First-principles data

wurtzite (B4) ZnO with a bare (10-10) surface, surface Zn atom (bonded to 2 O, and to Cl of the adsorbate; 0.1 Å above the adsorbate-free surface's top heavy atom) beside the adsorbed product of the step TiCl3* → TiCl2* + Cl* (earlier: TiCl4 dissociates at its bond to Cl), θ = 0.75 nm⁻²
functional: PBEsol ΔSCF on r2SCAN+rVV10 geometries
remark: its lab check passed, but had no case like this; the product may have lower forms
Zn 2p3/2 relative binding energy (substrate line set to zero): 1.41 eV